crystal, system, functional, remark, (+4/+2) charge transition level above the VBM of amorphous In₂O₃ [eV], (+2/0) charge transition level above the VBM of amorphous In₂O₃ [eV]
an O vacancy with added NH near the interface of amorphous HfO2 on amorphous In2O3, 2.0 Å into the amorphous HfO2 from interface 1, HISS, one site in one model; the passivant doesn't stay bonded at the defect; includes a wider rearrangement of the stack; the same calculation in HSE06 missed its lab check, 2.39, 2.32